First-principles data

Compound & Space group & System & Method & Remark & Surface energy σ [J/m^2] \\
\hline
Nb₂H & C222 & (110) surface & r2SCAN+rVV10 & - & 2.49 \\
Hf₃NbO & Pm3̄m & (211) surface & r2SCAN & - & 2.13 \\
TlBa₁₆Cu₃₁O₃₂ & C2/m & (310) surface & r2SCAN & - & 0.69 \\
AgCuAl₂Se₄ & I4̄ & (102) surface & r2SCAN & - & 0.49 \\
spinel MgCr₂S₄ & - & (311) surface & r2SCAN & may be polar & 0.96 \\
NiCuBi₂ & P3̄m1 & (101̄1) surface, NSP calculation & r2SCAN & - & 0.78 \\
Mn₃Fe₁₃ & Amm2 & (211) surface & r2SCAN & - & 2.40 \\
IrSi29N40 & P1 & (001) surface & r2SCAN & - & 2.35 \\
MgCdSi2As4 & I-4 & (102) surface & r2SCAN+rVV10 & - & 0.84 \\
BaBi₃ & Pm3̄m & (111) surface & r2SCAN & perhaps lowered by a distortion & 0.31 \\
RbMn₄O₈ & C2/m & (201̄) surface & r2SCAN & - & 0.55 \\
Hg₄SiSe₆ & Cc & (201̄) surface & r2SCAN+rVV10 & perhaps lowered by a distortion & 0.40 \\